DFT results

Crystal, Space group, Functional, Result
FeNi7, Fm-3m, r²SCAN, magnetization 1.09 T; DOS spin polarization at E_F -67 %
tetragonal Mg₂VF₆, "P4₂/mnm, no. 136", r²SCAN+U, magnetization 0.34 T
Ca2Bi, P4/nmm, r²SCAN+rVV10, magnetization 0.12 T; DOS spin polarization at E_F 58 %
trigonal SnV₂O₆, "P-31m, no. 162", r²SCAN, magnetization 0.25 T; DOS spin polarization at E_F 100 %